Calculations on the reaction O-H* + Hf(NO3)4 → O-Hf(NO3)3* + HNO3 at a full inhibitor layer of (dimethylamino)trimethylsilane (bound by SiMe3(NMe2) + H* → SiC3H9* + C2H7N; 2.5 per nm²), less one molecule per cell, on amorphous HfO2 surface bearing 6.7 OH groups per nm² (cell footprint 1.19 nm²) with ωB97M-V//r2SCAN+rVV10 (remark: not checked against measurements; one patch of a glass that a learned potential made) yield a ΔE_rxn (separated reactants → separated products) of -1.41 eV. With optB88-vdW//r2SCAN+rVV10, we obtain for the reaction AlH3(NMe3) → AlH2(NMe3)* + H* (AlH3(NMe3) = trihydrido(trimethylamine)aluminium) on bare TiN(100) (1.16 nm² cell) (remark: not checked against measurements; its electronic state is in doubt) a ΔE_rxn (separated reactants → adsorbed products) of -1.05 eV. Calculations on the reaction O-H* + HfCl4 → O-HfCl3* + HCl at a full inhibitor layer of aniline (bound by aniline + OH* → C6H6N* + H2O; 3.3 per nm²) on hydroxylated hexagonal La2O3(0001) (10.0 OH/nm²) (cell footprint 1.20 nm²) with optB88-vdW//r2SCAN+rVV10 (remark: not checked against measurements; the slab has a lower form; the surface has many forms, and lower ones may exist) yield a ΔE_rxn (separated reactants → separated products) of 0.72 eV. With ωB97M-V//r2SCAN+rVV10, we obtain for the reaction Hf(MeCp)2Me(OMe) → Hf(MeCp)2(OMe)* + Me* (Hf(MeCp)2Me(OMe) = methoxo(methyl)bis(methylcyclopentadienyl)hafnium) on amorphous Al2O3 with a surface F density of 7.2 nm⁻² (cell footprint 2.22 nm²) (remark: not checked against measurements; a structure isn't fully relaxed; one patch of a glass that a learned potential made; the slab has a lower form) a ΔE_rxn (separated reactants → adsorbed products) of -1.42 eV.